MgLaNi2Ga2 (space group P-3m1) by hybrid DFT (HSE06) (remark: doubtful: it includes the strain energy of another functional's geometry) → energy of formation -0.51 eV/atom
(10-10) Y6PdBi2 surface (space group P-62m), 7.2 Å film by HSE12s → density of states within about 0.2 eV of the Fermi level 0.889 states/eV per atom
Ag4Zn (space group C2/m), Pt substituting for Ag, 1 in 24 by DFT (PBEsol) → density of states within about 0.4 eV of the Fermi level 0.276 states/eV per atom
MgZrNi2Bi2 (space group I-42d), (110) surface, 4.4 Å film by DFT (PBEsol) → computed band gap 0.28 eV
(101) Ta3IrRh2 surface (space group P4/mmm), 11.0 Å film by hybrid DFT (HSE06) → work function 4.27 eV
La6MoO12 (space group R-3), S incorporated on the O sublattice (next to 1 Mo), 8.33% S by DD-r²SCANH → computed widest gap near the Fermi level 3.839 eV, computed gap between filled and empty levels 3.839 eV
Zr2Ta2AlC3 (space group P3m1), neutral Ta-on-Zr antisite (site 2 of 4), 48-atom cell, from the pure elements by OFR2 (remark: doubtful: it includes the strain energy of another functional's geometry) → defect formation energy 0.30 eV
Mo3Al8 (space group C2/m) by r²SCAN+rVV10 → density of states within about 0.4 eV of the Fermi level 0.165 states/eV per atom
RaBe2P2 (space group I4/mmm) by DFT (r2SCAN) → mean electron mass 0.36 m_e
(010) ordered GeS0.5Se0.25Te0.25 surface (space group P21/m), 5.9 Å film by DFT (PBEsol) → computed band gap 0.58 eV
NiZn2Al6 (space group P-62m), (10-10) surface, 6.0 Å film by HSE12s (remark: doubtful: it includes the strain energy of another functional's geometry) → surface energy 0.87 J/m2
InAl2BP4 (space group Pm), neutral In-on-B antisite, 32-atom cell, from the pure elements by hybrid DFT (HSE06) (remark: doubtful: it includes the strain energy of another functional's geometry) → defect formation energy -1.73 eV
MAX-phase Ti2GaC by r²SCAN+SOC → density of states within about 0.4 eV of the Fermi level 0.357 states/eV per atom
Ca2TiRh4As3 (space group P-4m2), neutral native Rh interstitial, 30-atom cell, from the pure elements by DFT (PBEsol) → defect formation energy 1.44 eV
Rb4CaCdSn2 (space group C2/m) by DFT (PBEsol) → density of states within about 0.4 eV of the Fermi level 0.432 states/eV per atom, energy of mixing from Rb2CdSn and Rb2CaSn in the Cmcm structure -23.30 meV/atom
(10-10) PdNiGe surface (space group P-62m), 16.1 Å film by hybrid DFT (HSE06) → density of states within about 0.2 eV of the Fermi level 0.221 states/eV per atom